Calculated properties

Q: What does r²SCAN+U give for F3 O1 Rb1 V1 in Pbam, no. 55?
A: The conduction-band density-of-states effective mass is 24 m₀, the effective density of states for electrons at T = 300 K is 2.9e+21 per cm³, the energy distance to the next-lowest conduction band with the same spin orientation is 0.00 eV, the hole density-of-states effective mass is 41 m₀, the effective density of states for holes at T = 300 K is 6.5e+21 per cm³ and the VB1–VB2 splitting in the spin channel of the VBM is 0.00 eV.

Q: What does r²SCAN+U give for F12 Fe2 Li3 Na3 in Ia-3d, no. 230?
A: The conduction-band density-of-states effective mass is 46 m₀, the effective density of states for electrons at T = 300 K is 7.9e+21 per cm³, the energy distance to the next-lowest conduction band with the same spin orientation is 0.00 eV, the effective mass of holes is 35 m₀, the hole density-of-states effective mass is 27 m₀ and the effective density of states for holes at T = 300 K is 3.5e+21 per cm³.

Q: What does r²SCAN+U give for As2 Ca1 Ni2 O8 in R-3, no. 148?
A: The conduction-band density-of-states effective mass is 0.40 m₀, the effective density of states for electrons at T = 300 K is 6.4e+18 per cm³, the energy distance to the next-lowest conduction band with the same spin orientation is 0.54 eV, the effective mass of holes is 8.4 m₀, the hole density-of-states effective mass is 9.5 m₀ and the effective density of states for holes at T = 300 K is 7.3e+20 per cm³.

Q: What does r²SCAN+U give for F6 Na2 Ni1 Zn1 in P21/c, no. 14?
A: The conduction-band density-of-states effective mass is 4.1 m₀, the effective density of states for electrons at T = 300 K is 2.1e+20 per cm³, the energy distance to the next-lowest conduction band with the same spin orientation is 0.05 eV, the effective mass of holes is 1.7 m₀, the hole density-of-states effective mass is 3.3 m₀ and the effective density of states for holes at T = 300 K is 1.5e+20 per cm³.

Q: What does r²SCAN+rVV10 give for Br2 Ca1 F1 Rb1 in P4/mmm, no. 123?
A: The conduction-band density-of-states effective mass is 0.37 m₀, the effective density of states for electrons at T = 300 K is 5.7e+18 per cm³, the energy separation between the two lowest conduction bands is 0.33 eV, the effective mass of holes is 1.8 m₀, the hole density-of-states effective mass is 2.8 m₀ and the effective density of states for holes at T = 300 K is 1.2e+20 per cm³.

Q: What does r²SCAN+rVV10 give for Na3ScPu2Se6 in C2/m?
A: The conduction-band density-of-states effective mass is 12 m₀, the effective density of states for electrons at T = 300 K is 1e+21 per cm³, the energy distance to the next-lowest conduction band with the same spin orientation is 0.00 eV, the ΔE from CBM to opposite-spin CBM is 0.65 eV, the effective mass of holes is 0.63 m₀ and the hole density-of-states effective mass is 0.62 m₀.

Q: What does r²SCAN+rVV10 give for GdTbAg2Te4 in Cmm2?
A: The conduction-band density-of-states effective mass is 0.73 m₀, the effective density of states for electrons at T = 300 K is 1.6e+19 per cm³, the energy distance to the next-lowest conduction band with the same spin orientation is 0.04 eV, the effective mass of holes is 0.45 m₀, the hole density-of-states effective mass is 0.44 m₀ and the effective density of states for holes at T = 300 K is 7.3e+18 per cm³.

Task: estimate the r2SCAN result for monoclinic Gd2O3.
Answer: conduction-band density-of-states effective mass 1.4 m₀, effective density of states for electrons at T = 300 K 4.3e+19 per cm³, energy distance to the next-lowest conduction band with the same spin orientation 0.28 eV, effective mass of holes 3.0 m₀, hole density-of-states effective mass 5.0 m₀ and effective density of states for holes at T = 300 K 2.8e+20 per cm³

Q: What does r²SCAN+U give for Ni1 O6 P2 in C2/c, no. 15?
A: The conduction-band density-of-states effective mass is 25 m₀, the effective density of states for electrons at T = 300 K is 3.1e+21 per cm³, the energy distance to the next-lowest conduction band with the same spin orientation is 0.00 eV, the effective mass of holes is 4.5 m₀, the hole density-of-states effective mass is 4.0 m₀ and the effective density of states for holes at T = 300 K is 2e+20 per cm³.

Task: estimate the r2SCAN result for Ag2VF7 in C2/c.
Answer: conduction-band density-of-states effective mass 28 m₀, effective density of states for electrons at T = 300 K 3.7e+21 per cm³, energy separation between the two lowest conduction bands 0.00 eV, effective mass of holes 4.1 m₀, hole density-of-states effective mass 5.0 m₀ and effective density of states for holes at T = 300 K 2.8e+20 per cm³

Task: estimate the r2SCAN result for monazite-type LaVO4.
Answer: conduction-band density-of-states effective mass 13 m₀, effective density of states for electrons at T = 300 K 1.2e+21 per cm³, energy separation between the two lowest conduction bands 0.00 eV, effective mass of holes 4.4 m₀, hole density-of-states effective mass 4.2 m₀ and effective density of states for holes at T = 300 K 2.2e+20 per cm³

Q: What does r²SCAN+rVV10 give for KSrBeCl5 in C2/c?
A: The conduction-band density-of-states effective mass is 0.47 m₀, the effective density of states for electrons at T = 300 K is 8.1e+18 per cm³, the energy separation between the two lowest conduction bands is 0.59 eV, the effective mass of holes is 5.9 m₀, the hole density-of-states effective mass is 5.8 m₀ and the effective density of states for holes at T = 300 K is 3.5e+20 per cm³.